Simulation summary

When ZrCu₆Al [P4/mmm] (in the unit cell of ZrPt₆Al) is calculated with r2SCAN+SOC, the DOS near EF (about ±0.2 eV) is 0.540 states/eV per atom. We ran DFT-HSE06 on Ta6NiAl [Pm-3] and found that its DOS near EF (about ±0.2 eV) is 1.061 states/eV per atom. When Y₂PdGe [P2₁/m] is calculated with OFR2, the DOS near EF (about ±0.2 eV) is 0.309 states/eV per atom. We ran DFT-PBEsol on RuCo₆Ag₃ [P3m1] (uniaxial strain ∥ [11̄00]: +2.4%) and found that its DOS near EF (about ±0.2 eV) is 0.800 states/eV per atom, its degree of spin polarisation around EF is -35.97 %, its max. atomic spin moment ms is 1.767 μ_B, its strain energy is 5.307 meV per atom and its uniaxial stress (tension positive) is 5.451 GPa.